Simulation summary

When the PdNi4S8 (001) surface (space group #216) (t_film = 9.4 Å) is calculated with PBEsol, the E_vac − EF is 5.40 eV.
We ran PBEsol on the PtSeTe (010) surface (space group #11) (t_film = 9.8 Å) and found that its E_vac − EF is 4.96 eV.